At the HSE level, hexagonal Sn5W8O22 (P63/m) shows a calculated band gap of 2.35 eV.
According to r²SCAN+rVV10, CsCuCrTe2Se (P21/m) has a Te 5s orbital occupancy per atom of 1.8, an occupied Te 5s band center relative to the Fermi level of -11.15 eV, a Te 5p orbital occupancy per atom of 4.6, an occupied Te 5p band center relative to the Fermi level of -2.60 eV, a Se 4p orbital occupancy per atom of 4.9 and an occupied Se 4p band center relative to the Fermi level of -2.71 eV.
At the r²SCAN level, Ti2Al6Si (C2/m) shows a shear modulus of 68.9 GPa, a Young's modulus of 171 GPa, a Poisson's ratio (μ) of 0.24, a density of 3.39 g/cm^3, a bulk modulus of 109 GPa and a Ranganathan–Ostoja-Starzewski anisotropy index of 0.58.
According to r²SCAN+rVV10, Rb3La2BiTe6 (C2/m) has an atomic volume of 39.8 Å³ per atom.
At the r²SCAN level, rhombohedral silver chromium diselenide (AgCrSe2) (R3m) shows a V_zz(Ag) of -3.85 ×10²¹ V/m², an asymmetry parameter η of the Ag EFG tensor of 0.00, a V_zz(Cr) of 0.91 ×10²¹ V/m², an asymmetry parameter η of the Cr EFG tensor of 0.00, an absolute value of eQV_zz/h at the chromium nucleus of 3.30 MHz and a maximum chromium nuclear quadrupole resonance (NQR) frequency of 1.65 MHz.
According to r²SCAN, tetragonal Mg30CdZnO32 (P4/mmm) has a hydrostatic pressure coefficient of the energy gap of 46.6 meV/GPa, a calculated bandgap volume deformation potential α_V of -7.76 eV and a bulk modulus of 166 GPa.
At the r²SCAN level, monoclinic Y6GeSe3S2 (C2/m) shows an average Bader charge of Y of 1.73 e, an average Bader charge of Ge of -2.26 e, an average Bader charge of Se of -1.56 e and an average Bader charge of S of -1.72 e.
According to r²SCAN, orthorhombic Zr2CoRh (Pmn21) has a magnetic moment of 0.00 μ_B/atom.